Calculated properties

[r2SCAN+rVV10, without spin-orbit coupling, at 300 K] GeSeS (P21/c): m*_DOS,e = 1.19 m_0, hole DOS mass = 6.72 m_0
[an optimally tuned hybrid (PBE-based, with a spin-orbit correction)] TaLi5O5 (No. 12): offset of the lowest direct gap above the band gap, calculated with the optimally tuned hybrid = 0.06 eV
[r2SCAN meta-GGA] Ir2MgY2 (No. 71): atomic volume = 20.9 Å³ per atom
[r2SCAN meta-GGA] Hf2ZrGe2 (P4/mbm), (211) surface: vacuum work function = 3.81 eV
[r2SCAN meta-GGA] Mn31WN32 (I4/mmm): magnetization M = 0.06 μ_B/atom
[r2SCAN meta-GGA] Bi2Cs2O5 (No. 1): calculated density = 6.18 g cm⁻³, energy relative to the most stable decomposition products = 11 meV atom⁻¹, cohesive energy = 3.56 eV per atom
[r2SCAN meta-GGA] TiMgN2 (No. 166), spin-paired calculation: atomic volume = 9.8 Å³ per atom
[the study of a defect (r2SCAN, against HSE06's band edges)] MgPb2O5 (No. 63), titanium atom occupying a lead lattice site (TiPb): formation energy of the defect with the Fermi level at mid-gap, under growth conditions that favour it = 0.47 eV, ΔHf of the defect at EF = E_VBM + Eg/2 on its energetically preferred site, in its most favorable growth limit = 0.47 eV